amorphous phase of InGaZnO₄ (270 K/ps quench), Ga atom (bonded to 4 O at 1.78 to 1.90 Å), melt-quench model no. 8, without defects
functional: r2SCAN
remark: such values missed their lab check; a learned potential made the glass
gallium-71 quadrupolar coupling C_Q: 24.8 MHz
quadrupolar asymmetry parameter η_Q: 0.75